Simulation summary

r2SCAN on r2SCAN+rVV10 geometries gives a surface Ru atom (bonded to O and 9 Ru, and to S of the adsorbate; 1.1 Å below the adsorbate-free surface's top heavy atom; one of 3 alike) beside reacted COS (split into CO (on Ru) and S (on Ru)) on Ru(0001)-(2×2) with 0.25 ML of O in hcp sites (adsorbate coverage of 0.99 per nm²) (remark: other products may be lower) an initial-state Bader charge of Ru (no core hole) of 0.33 e and a Bader charge on Ru in the core-hole state, including the charge of the hole of 0.00 e.